| formula | case | theory | remark | ΔE of ligand uptake [eV] |
|---|---|---|---|---|
| β-ZrF4(100) bearing one additional ZrF4 unit | reaction Zr(CH3)2* + F* + Al(CH3)3(g) → Zr(CH3)3* + AlF(CH3)2(g) at the added Zr atom (originally bonded to 6 F), lateral cell area of 1.54 nm² | RPBE//r²SCAN+rVV10 | not checked against measurements | -0.56 |
| HfO2(-111) (monoclinic, fluorinated surface, 18.3 F/nm²) | reaction Hf(HCOO)3* + F* + HCOOH(g) → Hf(HCOO)4* + HF(g) at a top Hf atom (originally bonded to already come out onto the surface, 6.3 Å from its site, and has 6 F), 1.31 nm² supercell with the surface rebuilt | HSE06-D3(BJ)//r²SCAN+rVV10 | not checked against measurements; the surface has many rebuilt forms, and lower ones may exist; the surface is metastable, as it has a lower form | -0.32 |
| fluorinated α-Al2O3(0001), with 15.3 F per nm² | reaction AlH2* + F* + SiH4(g) → AlH3* + SiH3F(g) at a top Al atom (originally bonded to 3 O and 3 F), 1.37 nm² cell | ωB97M-V//r²SCAN+rVV10 | not checked against measurements | 1.01 |
| amorphous-state HfOF2 | reaction Hf(CH3)* + F* + CH4(g) → Hf(CH3)2* + HF(g) at a top Hf atom (originally bonded to 6 F), lateral cell area of 1.39 nm² | r²SCAN+rVV10 | not checked against measurements; one site of one small amorphous model | 2.56 |
| CuCl2 (001) | reaction Cu(CO)* + CO(g) → Cu(CO)2* at a top Cu atom (originally bonded to 4 Cl), lateral cell area of 1.67 nm² | r²SCAN+rVV10 | not checked against measurements; a lower magnetic state may exist; an electron also moves, which the equation doesn't show; its electronic state is in doubt | -0.29 |
| amorphous HfO2 with 6.7 F per nm² | reaction Hf* + F* + HI(g) → HfI* + HF(g) at a top Hf atom (originally bonded to 5 F and 1 O), 1.19 nm² cell | RPBE//r²SCAN+rVV10 | not checked against measurements; one patch of a glass that a learned potential made; the surface is metastable, as it has a lower form | 0.53 |
| fluorinated (111) surface of cubic bixbyite In2O3, 3.4 F atoms/nm² | reaction In* + F* + Hacac(g) → In(acac)* + HF(g) at a top In atom (originally bonded to 3 O and 3 F), lateral cell area of 1.78 nm² | rev-vdW-DF2//r²SCAN+rVV10 | not checked against measurements; a state may be metastable | -0.16 |
| fluorinated wurtzite ZnO(10-10), with 11.9 F per nm² | reaction Zn(NMe2)* + F* + HNMe2(g) → Zn(NMe2)2* + HF(g) at a top Zn atom (originally bonded to 4 F and 1 O), 1.34 nm² cell | rev-vdW-DF2//r²SCAN+rVV10 | not checked against measurements; the last uptake includes an O atom's return to its site; the surface is metastable, as it has a lower form | 0.20 |
| GaF3(01-12) at its fivefold site | reaction Ga* + F* + Ga(NMe2)3(g) → Ga(NMe2)* + GaF(NMe2)2(g) at a top Ga atom (originally bonded to 5 F), 2.01 nm² cell | r²SCAN+rVV10 | not checked against measurements; a state may be metastable; a structure isn't fully relaxed; its electronic state is in doubt | 0.75 |
| LaF3(0001) | reaction La* + DME(g) → La(DME)* (DME = 1,2-dimethoxyethane) at a top La atom (originally bonded to 9 F), 1.33 nm² cell | r²SCAN+rVV10 | not checked against measurements | -1.22 |
| fluorinated β-phase Ga2O3(010) with 11.6 F per square nanometre | reaction Ga(NMe2)* + F* + HNMe2(g) → Ga(NMe2)2* + HF(g) at a top Ga atom (originally bonded to 3 F and 2 O), lateral cell area of 1.37 nm² | HSE06-D3(BJ)//r²SCAN+rVV10 | not checked against measurements; a state may be metastable; the surface is metastable, as it has a lower form | 0.42 |
| amorphous-state ZrF4 | reaction Zr(CH3)2* + F* + Al(CH3)3(g) → Zr(CH3)3* + AlF(CH3)2(g) at a top Zr atom (originally bonded to 6 F), lateral cell area of 1.39 nm² | RPBE//r²SCAN+rVV10 | not checked against measurements; one site of one small amorphous model | 1.12 |
| bare rutile SnO2(110) | reaction Sn* + CF3COOH(g) → Sn(CF3COO)* + H* (on O) at a top Sn atom (originally bonded to 5 O), 1.29 nm² cell | rev-vdW-DF2//r²SCAN+rVV10 | not checked against measurements; sensitive to the slab's thickness | -2.60 |
| (110) surface of molybdenum with one adatom | reaction Mo(acac)2* + Hacac(g) → Mo(acac)3* + 0.5 H2(g) at the added Mo atom (originally bonded to 4 Mo), lateral cell area of 1.75 nm² | rev-vdW-DF2//r²SCAN+rVV10 | not checked against measurements; a state may be metastable | -1.89 |
| YF3 (010) | reaction Y(acac)2* + F* + Sn(acac)2(g) → Y(acac)3* + SnF(acac)(g) at a top Y atom (originally bonded to 8 F), lateral cell area of 1.66 nm² | ωB97M-V//r²SCAN+rVV10 | not checked against measurements; a state may be metastable | 0.14 |
| NiF2 (110) | reaction Ni* + F* + CH4(g) → Ni(CH3)* + HF(g) at a top Ni atom (originally bonded to 5 F), lateral cell area of 1.20 nm² | rev-vdW-DF2//r²SCAN+rVV10 | not checked against measurements | 1.83 |